Simulation summary

6.25 cat% La-doped t-HfO<sub>2</sub> (P42/nmc) with charge-compensating vacancies on 1.56% of the oxygen sites and dopants filling, one after another, neighboring cation layers normal to the polar-phase b axis, stress-free, Hf30La2O63 cell by LDA (remark: not checked against measurements; the tetragonal cell is distorted, and is tetragonal only on average) => mean high-frequency relative permittivity 5.17
monoclinic (P21/c) Hf0.5Zr0.5O2 with Ga on 3.12% of the cation sites and P on 3.12% of the cation sites, stress-free, one quasi-random Hf15Zr15GaPO64 cell by r2SCAN+rVV10 (remark: not checked against measurements) => mean high-frequency relative permittivity 4.63
Sr,Nb-codoped polar orthorhombic ZrO<sub>2</sub> (Pca2₁) with 3.12% Sr and 6.25% Nb on the cation sites, stress-free, one quasi-random Zr29Nb2SrO64 cell by PBEsol (remark: not checked against measurements) => mean high-frequency relative permittivity 5.59
(Ca, Ta)-codoped t-Hf<sub>0.5</sub>Zr<sub>0.5</sub>O<sub>2</sub> (P42/nmc) with dopants on 6.25% and 12.5% of cation sites, respectively, stress-free, one quasi-random Hf13Zr13Ta4Ca2O64 cell by HSE06 (remark: not checked against measurements; the tetragonal cell is distorted, and is tetragonal only on average) => mean high-frequency relative permittivity 4.48
(La, W)-codoped t-ZrO<sub>2</sub> (P42/nmc) with dopants on 12.5% and 6.25% of cation sites, respectively, stress-free, one quasi-random Zr26La4W2O64 cell by LDA (remark: not checked against measurements; the tetragonal cell is distorted, and is tetragonal only on average; the cell is held, and may deform if free) => mean high-frequency relative permittivity 5.59
(La, V)-codoped t-ZrO<sub>2</sub> (P42/nmc) with dopants on 9.38% and 9.38% of cation sites, respectively, stress-free, one quasi-random Zr26La3V3O64 cell by r2SCAN (remark: not checked against measurements; the tetragonal cell is distorted, and is tetragonal only on average) => mean high-frequency relative permittivity 5.13
Ti-doped monoclinic Hf<sub>0.75</sub>Zr<sub>0.25</sub>O<sub>2</sub> (P21/c) with 3.12% of cation sites substituted, stress-free, one quasi-random Hf23Zr8TiO64 cell by r2SCAN+rVV10 (remark: not checked against measurements) => mean high-frequency relative permittivity 4.73
HfO<sub>2</sub> (monoclinic, P21/c) with an S anion-site fraction of 6.25%, stress-free, Hf32O60S4 cell by HSE06 (remark: not checked against measurements) => mean high-frequency relative permittivity 4.67
P21/c Hf<sub>0.5</sub>Zr<sub>0.5</sub>O<sub>2</sub> with 9.38% of the cations replaced by La and 9.38% by V, stress-free, one quasi-random Hf13Zr13La3V3O64 cell by PBEsol (remark: not checked against measurements) => mean high-frequency relative permittivity 5.46
Li-doped m-HfO<sub>2</sub> (P21/c), 6.25 cat% Li, with 4.69% compensating O vacancies, stress-free, one quasi-random Hf30Li2O61 cell by LDA (remark: not checked against measurements) => mean high-frequency relative permittivity 4.78
(La, V)-codoped t-HfO<sub>2</sub> (P42/nmc) with dopants on 9.38% and 9.38% of cation sites, respectively, stress-free, one quasi-random Hf26La3V3O64 cell by r2SCAN (remark: not checked against measurements; the tetragonal cell is distorted, and is tetragonal only on average) => mean high-frequency relative permittivity 4.86
P21/c Hf<sub>0.5</sub>Zr<sub>0.5</sub>O<sub>2</sub> with 6.25% of the cations replaced by La and 3.12% by W, stress-free, one quasi-random Zr15Hf14La2WO64 cell by r2SCAN (remark: not checked against measurements) => mean high-frequency relative permittivity 4.75
P21/c Hf<sub>0.5</sub>Zr<sub>0.5</sub>O<sub>2</sub> with 9.38% of the cations replaced by La and 9.38% by P, stress-free, one quasi-random Hf13Zr13La3P3O64 cell by r2SCAN (remark: not checked against measurements) => mean high-frequency relative permittivity 4.44
P21/c ZrO<sub>2</sub> with 6.25% of the cations replaced by Y and 3.12% by Mo, stress-free, one quasi-random Zr29Y2MoO64 cell by PBEsol (remark: not checked against measurements) => mean high-frequency relative permittivity 5.39
tetragonal P42/nmc phase of ZrO<sub>2</sub> with La (6.25% of cation sites) and Sc (6.25% of cation sites), charge-balanced by vacancies on 3.12% of the O sublattice, stress-free, one quasi-random Zr28La2Sc2O62 cell by PBEsol (remark: not checked against measurements; the tetragonal cell is distorted, and is tetragonal only on average; the cell is held, and may deform if free; the atoms moved further after the cell was relaxed, which leaves some stress) => mean high-frequency relative permittivity 5.46
(Sc, P)-codoped t-Hf<sub>0.5</sub>Zr<sub>0.5</sub>O<sub>2</sub> (P42/nmc) with dopants on 6.25% and 6.25% of cation sites, respectively, stress-free, one quasi-random Hf14Zr14Sc2P2O64 cell by LDA (remark: not checked against measurements; the tetragonal cell is distorted, and is tetragonal only on average; the cell is held, and may deform if free) => mean high-frequency relative permittivity 5.17
HfO<sub>2</sub> (monoclinic, P21/c) with an S anion-site fraction of 1.56%, stress-free, Hf32O63S cell by PBEsol (remark: not checked against measurements) => mean high-frequency relative permittivity 5.08
P21/c Hf<sub>0.5</sub>Zr<sub>0.5</sub>O<sub>2</sub> with 12.5% of the cations replaced by La and 6.25% by Mo, stress-free, one quasi-random Hf13Zr13La4Mo2O64 cell by r2SCAN (remark: not checked against measurements; the monoclinic phase is strongly distorted) => mean high-frequency relative permittivity 4.81
polar orthorhombic (Pca21) HfO<sub>2</sub> with Y on 6.25% of the cation sites and compensating vacancies on 1.56% of the O sites, with the dopants filling adjacent cation planes in turn, normal to the polar phase's b axis, stress-free, Hf30Y2O63 cell by r2SCAN (remark: not checked against measurements) => mean high-frequency relative permittivity 4.64
t-Hf<sub>0.25</sub>Zr<sub>0.75</sub>O<sub>2</sub>:Ga (P42/nmc) with 12.5% Ga on the cation sublattice and 3.12% charge-compensating V_O on the O sublattice, stress-free, one quasi-random Zr21Hf7Ga4O62 cell by PBEsol (remark: not checked against measurements; the tetragonal cell is distorted, and is tetragonal only on average) => mean high-frequency relative permittivity 5.29
carbon-doped t-ZrO<sub>2</sub> (P42/nmc), anion-site dopant fraction 3.12%, compensating oxygen-vacancy fraction 3.12% of O sites, stress-free, Zr32C2O60 cell by r2SCAN (remark: not checked against measurements) => mean high-frequency relative permittivity 5.36
(Y, W)-codoped t-Hf<sub>0.5</sub>Zr<sub>0.5</sub>O<sub>2</sub> (P42/nmc) with dopants on 6.25% and 3.12% of cation sites, respectively, stress-free, one quasi-random Zr15Hf14Y2WO64 cell by r2SCAN+rVV10 (remark: not checked against measurements) => mean high-frequency relative permittivity 4.93
(Si, Ce)-codoped t-Hf<sub>0.5</sub>Zr<sub>0.5</sub>O<sub>2</sub> (P42/nmc) with dopants on 3.12% and 3.12% of cation sites, respectively, stress-free, one quasi-random Hf15Zr15SiCeO64 cell by HSE06 (remark: not checked against measurements; the tetragonal cell is distorted, and is tetragonal only on average) => mean high-frequency relative permittivity 4.54
(Sr, Ta)-codoped t-Hf<sub>0.5</sub>Zr<sub>0.5</sub>O<sub>2</sub> (P42/nmc) with dopants on 6.25% and 12.5% of cation sites, respectively, stress-free, one quasi-random Hf13Zr13Ta4Sr2O64 cell by r2SCAN+rVV10 (remark: not checked against measurements; the tetragonal cell is distorted, and is tetragonal only on average) => mean high-frequency relative permittivity 4.98